DFT results

crystal, case, theory, remark, basal-plane static dielectric constant at fixed strain, "static dielectric constant parallel to c at constant strain, ε∥^S"
wurtzite GaN co-doped with Be (4.17% of cation sites) and Ti (4.17% of cation sites), "stress-free, one quasi-random Ga44Be2Ti2N48 cell", DFT-LDA, not checked against measurements, 10.14, 11.36
wurtzite Al₀.₇₅Sc₀.₂₅N with 2.08% of the anions replaced by As, "stress-free, one quasi-random Al36Sc12N47As cell", DFT (PBEsol), -, 9.90, 13.37